[r2SCAN+rVV10] thallium gallium selenide [No. 140]: G = 18 GPa, tensile modulus = 46 GPa
[r2SCAN+rVV10] NdHBr2 [No. 194]: volume per atom = 24.0 A^3/atom
[HSEsol] BeZnTe2 [No. 115]: magnetization M = 0.00 μ_B/atom
[DFT-r2SCAN] ZnAu2Mg3 [No. 65], (100) surface: surface formation energy = 0.89 J/m2